Calculated properties

Task: estimate the r²SCAN result for substitutional Ba on the Si site (BaSi) in zircon-type ZrSiO₄.
Answer: Bader charge of the Ba atom (defect charge +3) 1.58 e, Bader charge of the Ba atom (defect charge +1) 1.56 e, Bader charge of the Ba atom (defect charge 0) 1.52 e and Bader charge of the Ba atom (defect charge -2) 1.47 e